Computed values

Formula & Symmetry & System & Method & Remark & Net moment [μB/atom] \\
\hline
Mg2MnBr6 & R-3, no. 148 & - & DFT-HSE06 & - & 0.6 \\
NiCoSi & P4/nmm, no. 129 & same cell size and shape as RuCoSi & DFT-r2SCAN & - & 0.3 \\
HfVSn3S10 & P3m1 & - & rev-vdW-DF2 & - & 0.1 \\
K2FeSe2 & Ibam, no. 72 & - & r2SCAN+rVV10 & - & 0.8 \\
NbV2CrN4 & Cmmm, no. 65 & - & DFT-r2SCAN & - & 0.7 \\
Sr3TiFe2O9 & P4/mmm, no. 123 & - & DFT (LDA) & - & 0.4 \\
TiAg5 & Cmmm & on the lattice of MnAg5 & DFT-r2SCAN & - & 0.3 \\
VNi7 & Fm-3m, no. 225 & - & AM05+SOC & - & 0.1 \\
CrPd5Cu2 & I4/mmm, no. 139 & - & DFT-r2SCAN & not the ground state & 0.4 \\
HfMnCrO6 & P312 & - & DFT-PBEsol & - & 0.6 \\
RhFeBi2O8 & Cmmm, no. 65 & - & DFT-r2SCAN & - & 0.4 \\
HoLa2O4Cl & P4/mmm, no. 123 & - & Hartree-Fock & - & 0.5 \\
FeCo2PtN & P4/mmm, no. 123 & biaxial ε∥ = -2%, (001) plane & TPSS & - & 0.5 \\
Ce2AgAuSi2 & P3m1 & - & DFT-PBEsol & - & 0.3 \\
ScFe3B2 & P6/mmm, no. 191 & - & DFT-r2SCAN & - & 0.8 \\
YbMn2Ge2 & I4/mmm, no. 139 & biaxial ε∥ = -0.8%, (001) plane & LDA+SOC & not the ground state; 4f moments left out & 0.9 \\
MnFeGe & P63/mmc & at 3 GPa & DFT (LDA) & - & 0.9 \\
MgLa2CrO6 & R-3, no. 148 & biaxial ε∥ = +1.6%, (0001) plane & DFT-PBEsol & - & 0.2 \\
Co3Al4 & I4/mmm, no. 139 & biaxial ε∥ = +1.5%, (001) plane & DFT-PBEsol & - & 0.3 \\
Mg4MnCd3S4Te4 & Cm & +3% uniaxial strain along [010] & TPSSh & - & 0.3 \\
FePt2Ni & P4/mmm, no. 123 & biaxial ε∥ = +0.75%, (001) plane & DFT-r2SCAN & - & 1.3 \\
KCuMnCl6 & P312, no. 149 & - & DFT-PBEsol & - & 0.3 \\
InMgTiCl6 & P312, no. 149 & - & TASK & - & 0.1 \\
V2CoAuNi8 & P-4m2, no. 115 & - & MVS & doubtful & 0.2 \\